crystal; space group; method; remark; hole effective mass (harmonic mean over directions) [m_e]
BaSrLa2F10; C2; hybrid DFT (HSE06); doubtful; 2.404